Simulation summary

harmonic transition-state theory on r2SCAN+rVV10//rev-vdW-DF2 gives the reaction CoH(PF2)(PF3)* → CoH(PF2)* + PF3* on Al/Co-terminated CoAl(110) (remark: the same calculation in rev-vdW-DF2 missed its lab check on barriers; an earlier saddle may be higher; the slab's lower magnetic state isn't used) a log10 of the forward rate constant in s⁻¹ (200 °C) of 4.9, a log10 of the forward rate constant in s⁻¹ (300 °C) of 6.2 and a log10 of the forward rate constant in s⁻¹ (400 °C) of 7.2.
harmonic transition-state theory on rev-vdW-DF2 gives SiHCl3* -> SiCl3* + H* on δ-Ni2Si(100) with Ni termination, in the b < a < c setting (remark: this method missed its lab check on barriers; it probably has a faster way to split) a log10 of the forward rate constant in s⁻¹ (200 °C) of 12.9, a log10 of the forward rate constant in s⁻¹ (300 °C) of 13.0, a log10 of the forward rate constant in s⁻¹ (400 °C) of 13.0, a log10 of the backward rate constant in s⁻¹ (300 °C, per site at unit coverages) of 10.5 and a log10 of the reaction probability per collision from the gas (300 °C) of 0.0.
harmonic transition-state theory on optB88-vdW//rev-vdW-DF2 gives C2H5* → CH3* + CH2* on Ru(10-11) (remark: the same calculation in rev-vdW-DF2 missed its lab check on barriers) a log10 of the forward rate constant in s⁻¹ (200 °C) of 3.8, a log10 of the forward rate constant in s⁻¹ (300 °C) of 5.5, a log10 of the forward rate constant in s⁻¹ (400 °C) of 6.6 and a log10 of the backward rate constant in s⁻¹ (300 °C, per site at unit coverages) of 0.8.
harmonic transition-state theory on RPBE//rev-vdW-DF2 gives the process Mo(NH2)F5(a) → Mo(HF)(NH)F4(a) on a β-Mo2N(001) slab terminated by Mo/N (remark: only an estimate, as no saddle converged; further bonds break past the saddle) a log10 of the forward rate constant in s⁻¹ (200 °C) of 1.9, a log10 of the forward rate constant in s⁻¹ (300 °C) of 4.0 and a log10 of the forward rate constant in s⁻¹ (400 °C) of 5.5.